At the r2SCAN level, the (101) surface of YPd2B2C [I4/mmm] (ending in half a plane of Y over Pd) shows a surface energy of 1.64 J/m².

At the r2SCAN level, a (10-10)-oriented surface of AuScGe [No. 186] (half a layer of Sc termination above AuGe) shows a surface energy of 1.50 J/m².

According to r2SCAN, a (103)-oriented surface of Pd2Fe [No. 139] (Pd2Fe termination above Pd2Fe) has a surface energy of 1.63 J/m².

At the r2SCAN+rVV10 level, the (010) surface of Ba3Cd2As4 [C2/m] (ending in Ba3Cd2As4 over Ba3Cd2As4) shows a surface energy of 0.87 J/m².

According to r2SCAN, a (101)-oriented surface of TiBi2O5 [No. 62] (O termination above Ti and 2 O) has a surface energy of 0.68 J/m².

According to r2SCAN+rVV10, a (110)-oriented surface of PdS2O8 [No. 12] (O termination above O and S) has a surface energy of 0.11 J/m².

According to r2SCAN, a (10-10)-oriented surface of AlB2-type manganese diboride (half a layer of Mn termination above B) has a surface energy of 2.43 J/m².

At the r2SCAN level, the (100) surface of Ba6Fe8S15 [I4/m] (ending in S over half a plane of Ba, 2 S and 2 Fe) shows a surface energy of 0.46 J/m².

According to r2SCAN, a (10-1)-oriented surface of BiSr3O6 [No. 14] (O termination above O and O) has a surface energy of 0.45 J/m².

According to r2SCAN, a (10-10)-oriented surface of Ga2Co2Ge [No. 164] (half a layer of Ge termination above CoGa) has a surface energy of 1.54 J/m².

According to r2SCAN+rVV10, the (011) surface of C5H4N2O5Pb [P21/c] (ending in HO over CN (out of C2H5ON2), CH5ON (out of C2H5ON2) and C) has a surface energy of 0.35 J/m².

According to r2SCAN, a (011)-oriented surface of Al8Ir2V [No. 71] (half a layer of V termination above Al) has a surface energy of 1.95 J/m².

At the r2SCAN+U+rVV10 level, a (110)-oriented surface of cobalt hydroxide (Co(OH)2) [No. 12] (OH termination above Co) shows a surface energy of 0.68 J/m².

According to r2SCAN+U, a (001)-oriented surface of Cr2Te4O11 [No. 14] (O termination above O and Te) has a surface energy of 0.89 J/m².

According to r2SCAN+rVV10, a (201)-oriented surface of BiSn3As4 [No. 65] (BiSn3As4 termination above BiSn3As4) has a surface energy of 0.50 J/m².

According to r2SCAN, the (332) surface of CaZr(AsO4)2 [I-4m2] (ending in O over O and 2 O) has a surface energy of 1.55 J/m².

At the r2SCAN level, the (010) surface of Sm3Os [Pnma] (ending in Sm over SmOs) shows a surface energy of 0.92 J/m².

According to r2SCAN+U, a (111)-oriented surface of NbCoBa4O8 [No. 65] (O termination above 2 Ba) has a surface energy of 0.84 J/m².

At the r2SCAN level, a (010)-oriented surface of InZnON [No. 26] (InO termination above ZnN) shows a surface energy of 1.13 J/m².

At the r2SCAN level, a (112)-oriented surface of Ir3RhNb4 [No. 47] (Ir3RhNb4 termination above Ir3RhNb4) shows a surface energy of 2.26 J/m².

At the r2SCAN level, a (001)-oriented surface of CrAg6SiO8 [No. 141] (half a layer of Ag termination above 4 O) shows a surface energy of 0.83 J/m².

According to r2SCAN, a (10-11)-oriented surface of Sr6YRhB6O18 [No. 148] (half a layer of YO2 termination above B) has a surface energy of 1.67 J/m².

At the r2SCAN+rVV10 level, a (001)-oriented surface of Te3SeO8 [No. 2] (O termination above Se) shows a surface energy of 0.22 J/m².

At the r2SCAN level, a (100)-oriented surface of Rb2GeB4O9 [No. 4] (O termination above O) shows a surface energy of 0.75 J/m².